DFT results

| Crystal | Case | Functional | Remark | Result |
|---|---|---|---|---|
| thermal ALD of NiSi₂ on Si-terminated NiSi₂(111) using Ni(PF₃)₄, SiHCl₃ and H₂ in sequence | doses: 10 Pa for 2 s then 100 Pa for 10 s then 100 Pa for 10 s, with 5 s purges | a mean-field microkinetic model on RPBE//rev-vdW-DF2 (worse than guessing on published processes) | this model missed its lab check; saturation is unsure, as dense layers rebuild the surface; no growth of NiSi2; that may be false, as this functional puts deposition too far uphill | net growth per cycle (GPC) of Ni at 400 °C 0.00 atoms/nm²; net growth per cycle (GPC) of Si at 400 °C 0.00 atoms/nm² |
| Ni(CH₂CHCH₂)₂/SiH₂Cl₂ thermal ALD of NiSi (Ni(CH₂CHCH₂)₂ dosed first) on Ni/Si-terminated NiSi(111) | doses: 10 Pa for 2 s then 100 Pa for 10 s, with 5 s purges | a mean-field microkinetic model on optB88-vdW//rev-vdW-DF2 (worse than guessing on published processes) | this model missed its lab check; growth from the precursor alone may be false; the model has no sink for the precursor's carbon, so any that stays limits growth; no growth of NiSi, with solid C favoured; that may be false, as this functional puts deposition too far uphill | net growth per cycle (GPC) of Ni at 100 °C 0.00 atoms/nm²; net growth per cycle (GPC) of Si at 100 °C 0.00 atoms/nm² |
| thermal ALD of Ni2Si on Ni-terminated δ-Ni2Si(100) (axes b < a < c) from NiCp(NO), then SiH3N(CH3)2 | doses: 10 Pa for 2 s then 100 Pa for 10 s, with 5 s purges | a mean-field microkinetic model on optB88-vdW//rev-vdW-DF2 (worse than guessing on published processes) | this model missed its lab check; the precursor already loosens a ligand as it lands; the model has no sink for the precursor's carbon, so any that stays limits growth; saturation is unsure, as dense layers rebuild the surface; no growth of Ni2Si, with solid Si3N4 favoured; that may be false, as this functional puts deposition too far uphill; not yet steady | net growth per cycle (GPC) of Ni at 100 °C 0.00 atoms/nm²; net growth per cycle (GPC) of Si at 100 °C 0.0057 atoms/nm² |